1. amorphous Ga2O3, O atom (bonded to 3 Ga; 3.29 Å from the defect) at an O vacancy holding one H (charge -1; as H on metal; the missing O was bonded to 3 Ga; nearest metals Ga at 1.7 Å, Ga at 1.9 Å, Ga at 2.3 Å, Ga at 3.4 Å and Ga at 3.6 Å): LAK on r2SCAN geometries (remark: such values missed their lab check; a learned potential made the glass; metals trap two of the electrons, and in HSE06 such forms are almost never as stable as charge +1) quadrupole coupling C_Q of ¹⁷O 4.60 MHz
2. amorphous InGaZnO4 (cooled at 270 K/ps), O atom (bonded to 2 In, 1 Ga and 1 Zn; 3.41 Å from the defect) at an O vacancy holding one H (charge +1; as H on metal; the missing O was bonded to 2 In and 2 Zn; nearest metals Zn at 1.8 Å, Zn at 1.8 Å, In at 2.6 Å, In at 2.7 Å and Ga at 2.8 Å): r2SCAN (remark: such values missed their lab check; a learned potential made the glass) quadrupole coupling C_Q of ¹⁷O -2.01 MHz, field-gradient asymmetry η 0.67
3. amorphous Ga-Zn oxide (Ga:Zn = 1:2), O atom (bonded to 1 Ga and 3 Zn; 3.30 Å from the defect) at an O vacancy (charge +2; the missing O was bonded to 4 Zn; nearest metals Zn at 2.1 Å, Zn at 2.4 Å, Zn at 2.5 Å, Zn at 2.9 Å and Ga at 3.0 Å): LAK on r2SCAN geometries (remark: such values missed their lab check; a learned potential made the glass; includes a lasting rearrangement of the glass) quadrupole coupling C_Q of ¹⁷O 1.66 MHz
4. amorphous In-Ga-Zn oxide (In:Ga:Zn = 4:1:1), O atom (bonded to 4 In at 2.12 to 2.40 Å), defect-free, quenched sample 4: HSE06 on r2SCAN geometries (remark: such values missed their lab check; a learned potential made the glass) quadrupole coupling C_Q of ¹⁷O 2.67 MHz
5. non-crystalline In–Ga–Zn oxide with [In]:[Ga]:[Zn] = 1:3:2, O atom (bonded to 1 In, 2 Ga and 1 Zn at 1.88 to 2.30 Å), sample 3, generated by quenching, no defect introduced: HSE06 on r2SCAN geometries (remark: such values missed their lab check; a learned potential made the glass) quadrupole coupling C_Q of ¹⁷O -2.02 MHz
6. non-crystalline In–Ga–Zn oxide with [In]:[Ga]:[Zn] = 4:2:3, O atom (bonded to 2 In and 2 Zn; 3.23 Å from the defect) at interstitial H (charge +1; as a hydroxyl; nearest metals In at 2.6 Å, In at 2.7 Å, Zn at 2.9 Å, In at 3.2 Å and In at 3.3 Å): r2SCAN (remark: such values missed their lab check; a learned potential made the glass) quadrupole coupling C_Q of ¹⁷O -2.17 MHz, field-gradient asymmetry η 0.32
7. amorphous indium zinc oxide with an atomic In:Zn ratio of 1:1, O atom (bonded to 2 In and 1 Zn at 2.01 to 2.24 Å), sample 2, generated by quenching, no defect introduced: HSE06 on r2SCAN geometries (remark: such values missed their lab check; a learned potential made the glass; the sign means little, as η is near 1) quadrupole coupling C_Q of ¹⁷O 3.52 MHz
8. non-crystalline In–Ga–Zn oxide with [In]:[Ga]:[Zn] = 10:1:1, O atom (bonded to 2 In and 2 Zn; 3.44 Å from the defect) at an O vacancy holding two H (charge 0; as two H on metals; the missing O was bonded to 3 In and 1 Zn; nearest metals In at 2.1 Å, In at 2.2 Å, Zn at 2.3 Å, In at 3.1 Å and In at 3.2 Å): HSE06 on r2SCAN geometries (remark: such values missed their lab check; a learned potential made the glass) quadrupole coupling C_Q of ¹⁷O 2.25 MHz
9. non-crystalline In–Ga–Zn oxide with [In]:[Ga]:[Zn] = 5:1:6, O atom (bonded to 3 In and 1 Zn; 2.18 Å from the defect) at interstitial H (charge +1; as a hydroxyl; nearest metals Zn at 2.2 Å, Zn at 2.5 Å, In at 2.6 Å, In at 2.7 Å and Ga at 2.9 Å): HSE06 on r2SCAN geometries (remark: such values missed their lab check; a learned potential made the glass) quadrupole coupling C_Q of ¹⁷O 4.02 MHz
10. non-crystalline In–Ga–Zn oxide with [In]:[Ga]:[Zn] = 3:1:2, O atom (bonded to 2 In and 1 Ga; 3.36 Å from the defect) at interstitial H (charge -1; as a hydroxyl; nearest metals Ga at 2.4 Å, In at 2.6 Å, In at 2.7 Å, Zn at 3.3 Å and In at 3.6 Å): r2SCAN (remark: such values missed their lab check; a learned potential made the glass; it may ionize in a larger cell; metals trap two of the electrons, and in HSE06 such forms are almost never as stable as charge +1) quadrupole coupling C_Q of ¹⁷O -4.62 MHz, field-gradient asymmetry η 0.85
11. non-crystalline In–Ga–Zn oxide with [In]:[Ga]:[Zn] = 2:1:1, O atom (bonded to 2 In and 1 Ga; to 2 In, 1 Ga and 1 Zn without the defect; 3.84 Å from the defect) at interstitial H (charge +1; as a hydroxyl; nearest metals In at 2.6 Å, Ga at 2.6 Å, In at 2.6 Å, Ga at 2.6 Å and In at 2.9 Å): r2SCAN (remark: such values missed their lab check; a learned potential made the glass; includes a lasting rearrangement of the glass) quadrupole coupling C_Q of ¹⁷O 5.63 MHz, field-gradient asymmetry η 0.35
12. amorphous gallium zinc oxide with an atomic Ga:Zn ratio of 2:1, O atom (bonded to 2 Ga and 2 Zn at 1.88 to 2.23 Å), sample 1, generated by quenching, no defect introduced: LAK on r2SCAN geometries (remark: such values missed their lab check; a learned potential made the glass) quadrupole coupling C_Q of ¹⁷O -2.80 MHz